Simulation summary

Formula	Symmetry	Method	Remark	Result
magnesium hafnate	Cm, monoclinic	DFT (r2SCAN)	doubtful: it includes the strain energy of another functional's geometry	heat of formation -3.4 eV per atom
Ba3TaTi2O9	P4/mmm, tetragonal	DFT (LDA)	doubtful: it includes the strain energy of another functional's geometry	heat of formation -3.5 eV per atom
NiO8ICl	R3	r2SCAN+rVV10	-	unit-cell edge length a 4.927 angstrom; c lattice constant 21.43 angstrom; ρ_calc 3.859 g/cm^3; average nearest-neighbor distance ⟨dNN⟩ 1.644 angstrom
ordered Cd0.5Hg0.5MnS2	P3m1, trigonal	optB88-vdW	not the ground state	average volume per atom 24 A^3/atom